First-principles data

elementary step AlH(CH3)2* → Al(CH3)2* + H* on the Al/Ni-terminated NiAl(110) surface precovered by 2.4 acac nm⁻², 1.64 nm² cell, acac: acetylacetonate by rev-vdW-DF2 (remark: this method missed its lab check on clean surfaces' barriers; an adsorbed state may be short-lived) → forward activation barrier from the adsorbed reactant 0.02 eV
the reaction Rh(C2H4)2(Cp)* → Rh(C2H4)(Cp)* + C2H4* on Rh(211) precovered with 11.2 H per nm², 1.78 nm² cell by optB88-vdW//rev-vdW-DF2 (remark: the same calculation in rev-vdW-DF2 missed its lab check on clean surfaces' barriers; an adsorbate's ring lies on the surface, and has nearly left its metal; an adsorbed state may be short-lived; further bonds break past the saddle) → forward activation barrier from the adsorbed reactant 0.00 eV
CH3C(CH2)O* dissociation to CH2C(CH2)O* + H* at the (111) surface of platinum by r2SCAN+rVV10//rev-vdW-DF2 (remark: the same calculation in rev-vdW-DF2 missed its lab check) → forward activation barrier from the adsorbed reactant 0.61 eV
the reaction SiCl2CH3* → CH3* + SiCl2* on Si/Ti-terminated C54-TiSi2(131) (axes a < b < c) by optB88-vdW//rev-vdW-DF2 (remark: the same calculation in rev-vdW-DF2 missed its lab check) → forward activation barrier from the adsorbed reactant 1.76 eV
elementary step CH2NH* + * → CHNH* + H* on Ni2Al3(10-11) with Al termination by rev-vdW-DF2 (remark: this method missed its lab check) → forward activation barrier from the adsorbed reactant 0.77 eV, ETS − E(gas-phase reactant) -1.85 eV
the reaction MoO2(acac)2* → MoO2(CH3C(O)CC(CH3)O)(acac)* + H* on Mo(110) precovered with 5.7 CH3 per nm², 1.75 nm² cell, acac: acetylacetonate by r2SCAN+rVV10//rev-vdW-DF2 (remark: the same calculation in rev-vdW-DF2 missed its lab check on clean surfaces' barriers) → forward activation barrier from the adsorbed reactant 0.65 eV, ETS − E(gas-phase reactant) -3.69 eV, ETS(covered) − ETS(clean), both relative to the gas phase 2.30 eV
bond scission in CCHCHCHC* yielding CCHCCHC* + H* on Si-terminated TiSi(210) (axes chosen so that b < c < a) by rev-vdW-DF2 (remark: this method missed its lab check) → forward activation barrier from the adsorbed reactant 1.14 eV
reaction Ru(EtCp)2* → Ru(cyclo[C(CH2CH3)CCHCHCH])(EtCp)* + H* on Ru(10-15) precovered with 5.9 NH per nm², lateral cell area: 1.69 nm² by r2SCAN+rVV10//rev-vdW-DF2 (remark: the same calculation in rev-vdW-DF2 missed its lab check on clean surfaces' barriers; the layer rearranges into a higher form than its reference, and a lower one may exist; an adsorbate's ring lies on the surface, and has nearly left its metal; an adsorbed state may be short-lived; the search may have missed a lower arrangement of the layer; the barrier may be too low, as DFT didn't follow the whole path) → forward activation barrier from the adsorbed reactant 0.29 eV
SiH2(CH3)2(ads) → SiH2CH3(ads) + CH3(ads) on Ni(111) by r2SCAN+rVV10//rev-vdW-DF2 (remark: the same calculation in rev-vdW-DF2 missed its lab check; the path may rise further; it probably has a faster way to split; only an estimate, as no saddle converged; further bonds break past the saddle) → forward activation barrier from the adsorbed reactant 0.06 eV, ETS − E(gas-phase reactant) -0.32 eV
the reaction SiCl4* → SiCl3* + Cl* on Ni/Si-terminated NiSi(111) precovered with 1.9 (EtCp) per nm², 1.54 nm² cell by optB88-vdW//rev-vdW-DF2 (remark: the same calculation in rev-vdW-DF2 missed its lab check on clean surfaces' barriers) → forward activation barrier from the adsorbed reactant 0.54 eV, ETS − E(gas-phase reactant) -0.08 eV
CH2C(CH2)NCCH2(ads) → CH2CNCCH2(ads) + CH2(ads) on mixed-terminated (Co/Si) CoSi2(110) by optB88-vdW//rev-vdW-DF2 (remark: the same calculation in rev-vdW-DF2 missed its lab check) → forward activation barrier from the adsorbed reactant 1.43 eV
reaction Ni(CH2CHCH2)(Cp)* → Ni(Cp)* + CH2CHCH2* on Ni-terminated δ-Ni2Si(100) (axes b < a < c) precovered with 3.8 Cl per nm², lateral cell area: 1.05 nm² by RPBE//rev-vdW-DF2 (remark: the layer rearranges into a higher form than its reference, and a lower one may exist; the barrier may be too high, as the path starts above the reactants' lowest state; the reactant is unbound in this method, so this means little) → forward activation barrier from the adsorbed reactant 0.28 eV
step Si(CH3)2* → SiCH3* + CH3* on the (001) surface of η2-CuAl (b < c < a) with Al/Cu termination by RPBE//rev-vdW-DF2 → forward activation barrier from the adsorbed reactant 0.93 eV
dissociation of adsorbed SiHBr2 into adsorbed SiBr2 and H on Mo/Si-terminated tetragonal MoSi2(110) by RPBE//rev-vdW-DF2 → forward activation barrier from the adsorbed reactant 0.69 eV
RuCl2(CO)3(ads) → RuCl2(CO)2(ads) + CO(ads) on the Al-terminated (100) surface of RuAl at a CH3 precoverage of 5.6 nm⁻², lateral cell area: 1.07 nm² by r2SCAN+rVV10//rev-vdW-DF2 (remark: the same calculation in rev-vdW-DF2 missed its lab check on clean surfaces' barriers; the layer rearranges into a higher form than its reference, and a lower one may exist) → forward activation barrier from the adsorbed reactant 1.08 eV
the reaction Al(C2H5)* → Al* + C2H5* on Al-terminated D023-ZrAl3(110) by r2SCAN+rVV10//rev-vdW-DF2 (remark: the same calculation in rev-vdW-DF2 missed its lab check) → forward activation barrier from the adsorbed reactant 0.85 eV
SiHBr3(ads) → SiBr3(ads) + H(ads) on clean Si-terminated ZrSi2(021), axes c < a < b by r2SCAN+rVV10//rev-vdW-DF2 (remark: the same calculation in rev-vdW-DF2 missed its lab check) → forward activation barrier from the adsorbed reactant 0.14 eV, ETS − E(gas-phase reactant) -0.35 eV
reaction ScCp3* → Sc(cyclo[CCHCHCHCH])Cp2* + H* on Al/Sc-terminated Al3Sc(111) precovered with 15.3 Al per nm², lateral cell area: 2.03 nm² by r2SCAN+rVV10//rev-vdW-DF2 (remark: the same calculation in rev-vdW-DF2 missed its lab check on clean surfaces' barriers; the surface itself rearranges; the barrier may be too high, as the path starts above the reactants' lowest state; a lower path, on which other bonds change too, may exist; the barrier may be too low, as DFT didn't follow the whole path) → forward activation barrier from the adsorbed reactant 0.99 eV
Si2H6* → 2SiH3* step on Si-terminated NiSi2(111) + 15.6 Ni/nm², lateral cell area: 1.15 nm² by rev-vdW-DF2 (remark: this method missed its lab check on clean surfaces' barriers; the surface itself rearranges; an adsorbate has partly split) → forward activation barrier from the adsorbed reactant 0.41 eV
surface reaction AlCl3* → AlCl2* + Cl* on IrAl (110), Al/Ir-terminated, carrying 7.8 Cl per nm² beforehand, lateral cell area: 1.02 nm² by r2SCAN+rVV10//rev-vdW-DF2 (remark: the same calculation in rev-vdW-DF2 missed its lab check on clean surfaces' barriers; an adsorbed state may be short-lived; it may split as it lands; the layer rearranges into a higher form than its reference, and a lower one may exist; only an estimate, as no saddle converged; the reactant is unbound in this method, so this means little) → forward activation barrier from the adsorbed reactant 0.43 eV
Ta(CH3)(NH2)Cl2* → Ta(CH3)Cl2* + NH2* on the N-terminated ε-TaN(10-11) surface by r2SCAN+rVV10//rev-vdW-DF2 (remark: the same calculation in rev-vdW-DF2 missed its lab check) → forward activation barrier from the adsorbed reactant 0.83 eV
the reaction Ir(C2H4)2(acac)* → Ir(C2H4)(acac)* + C2H4* on Ir(111) precovered with 5.0 C2H5 per nm², 1.61 nm² cell, acac: acetylacetonate by RPBE//rev-vdW-DF2 (remark: DFT didn't follow the whole path; the reactant is unbound in this method, so this means little) → forward activation barrier from the adsorbed reactant 3.82 eV
cleavage of one Br atom from adsorbed SiBrCl to form SiCl* and Br* on the Sc/Si termination of ScSi(010) (axes chosen so that c < a < b) by RPBE//rev-vdW-DF2 (remark: the saddle is mainly another motion than the bond's breaking) → forward activation barrier from the adsorbed reactant 0.00 eV
(CH3)3CNH2* dissociation to CH3C(CH2)(CH3)NH2* + H* at the (0001) surface of cobalt by RPBE//rev-vdW-DF2 → forward activation barrier from the adsorbed reactant 1.17 eV, ETS − E(gas-phase reactant) 1.05 eV
the reaction TiO(CH3CH(CH3)O)2* → Ti(CH3CH(CH3)O)2* + O* on N/Ti-terminated TiN(100) by r2SCAN+rVV10//rev-vdW-DF2 (remark: the same calculation in rev-vdW-DF2 missed its lab check) → forward activation barrier from the adsorbed reactant 2.74 eV
reaction Hf(cyclo[CCHCHCHCH])(NH)Cl* → Hf(NH)Cl* + cyclo[CCHCHCHCH]* on Hf/N-terminated HfN(100) by r2SCAN+rVV10//rev-vdW-DF2 (remark: the same calculation in rev-vdW-DF2 missed its lab check; the saddle has no imaginary mode on a rigid slab; a much lower path may exist; DFT didn't follow the whole path) → forward activation barrier from the adsorbed reactant 2.46 eV
WCl5(ads) → WCl4(ads) + Cl(ads) on Si-terminated tetragonal WSi2(112), N(CH3)2-precovered at 3.2 nm⁻², lateral cell area: 1.24 nm² by optB88-vdW//rev-vdW-DF2 (remark: the same calculation in rev-vdW-DF2 missed its lab check on clean surfaces' barriers; only an estimate, as no saddle converged) → forward activation barrier from the adsorbed reactant 0.14 eV, ETS − E(gas-phase reactant) -1.92 eV, ETS(covered) − ETS(clean), both relative to the gas phase 0.88 eV